First-principles data

With HSE06 hybrid DFT, we obtain for hexagonal Pt$_{2}$B (space group P6$_{3}$/mmc) (remark: doubtful: it includes the strain energy of another functional's geometry) an energy relative to the Pnnm structure of 101.2 meV/atom. With rev-vdW-DF2, we obtain for tetragonal InS (space group I4/mmm) an energy relative to the Pnnm structure of 18.89 meV/atom.